- substitutional yttrium on an nickel site in a-Ni50Ta50, averaged over sites: DFT (r2SCAN) (remark: not checked against measurements; a learned potential made the glass; some hops differ from the host atom's; only 1 site gave a value; sites were chosen for an easy hop of the host's atom) impurity–vacancy binding energy with a neighboring V_Ni (positive values mean attraction) 0.07 eV
- substitutional germanium on an nickel site in a-Ni50Ta50, averaged over sites: PBEsol on r2SCAN geometries (remark: not checked against measurements; a learned potential made the glass; only 2 sites gave a value; sites were chosen for an easy hop of the host's atom) impurity–vacancy binding energy with a neighboring V_Ni (positive values mean attraction) 0.12 eV, barrier to jump into a neighbouring Ni vacancy 1.29 eV
- substitutional yttrium on an nickel site in a-Ni55W45, averaged over sites: RPBE on r2SCAN geometries (remark: not checked against measurements; a learned potential made the glass; some hops differ from the host atom's; only 1 site gave a value; sites were chosen for an easy hop of the host's atom) impurity–vacancy binding energy with a neighboring V_Ni (positive values mean attraction) -0.27 eV